Calculated properties

| Compound | Space group | Method | Remark | Transverse speed of sound in a polycrystal [km/s] | Elastic Debye temperature [K] |
|---|---|---|---|---|---|
| Zr4FeRu3Co16 | P-43m | MACE-MPA-0 (machine-learned potential) | - | 2.866 | 406.4 |
| Ca2ScAl2Se6 | C2 | r2SCAN meta-GGA | - | 2.801 | 321.8 |
| Li6Ce2Bi3As | Cm | PET-OMat-S (machine-learned potential) | - | 2.097 | 243.3 |
| In2Ga6As2Bi3Sb3 | C2 | PET-OMAD-S (machine-learned potential) | - | 1.831 | 197.1 |
| Be2SnSiSb2As2 | P1 | PET-MAD-S 1.6 (machine-learned potential) | - | 2.877 | 332.4 |
| Ir2RhCo3 | P3m1 | DFT (PBEsol) | - | 3.269 | 467.2 |
| Ti3Rh6SnGe2 | Immm | r2SCAN meta-GGA | - | 2.787 | 381.6 |
| RhAgAuZn3 | I4/mmm | HSE06 hybrid DFT | - | 2.036 | 275.1 |
| FeRuZn6 | Cmcm | PET-OMat-S (machine-learned potential) | not the ground state | 2.630 | 364.6 |
| Ru2Ni3Al2Si3 | Amm2 | DFT (PBEsol) | - | 3.109 | 457.6 |
| HfLi2Au2Hg | Cm | r2SCAN meta-GGA | - | 1.344 | 171.9 |
| W2Co2Cu3Ni | Fmmm | DFT (PBEsol) | - | 1.560 | 230.8 |
| CmCd3O4 | Pm-3m | HSE06 hybrid DFT | - | 2.304 | 317.0 |
| ZnAlGaSeTe3 | P1 | PET-OMat-S (machine-learned potential) | - | 1.996 | 211.9 |
| Al6P5As | C2 | r2SCAN meta-GGA | - | 4.414 | 530.0 |
| SrCaMg4Al4N8 | P1 | PET-OMAD-S (machine-learned potential) | - | 4.688 | 674.2 |
| SrCaW2O8 | P2 | PET-OMat-S+D3(BJ) (machine-learned potential) | - | 2.508 | 347.7 |
| Sn8Bi2AsP3 | Pm | MACE-MPA-0 (machine-learned potential) | doubtful: it relaxed to a cell whose proportions differ from the given one's by over 8% | 1.490 | 167.2 |
| La8Bi2Sb3AsTe2 | P-1 | PET-OMat-S (machine-learned potential) | - | 2.023 | 205.8 |
| Cu4Si2Te3Se3 | P1 | PET-OMAD-S (machine-learned potential) | - | 2.153 | 253.3 |
| Ca3Sn2PbHg3O6Cl6 | Cm | DFT (PBEsol) | - | 1.746 | 214.9 |
| Ga4Ta3NbO16 | C2 | MACE-MPA-0 (machine-learned potential) | - | 3.230 | 483.7 |
| CsRb3Pd2H4 | Amm2 | r2SCAN meta-GGA | - | 1.329 | 151.9 |
| In2Al2PSb3 | Cm | DFT (PBEsol) | - | 2.373 | 255.3 |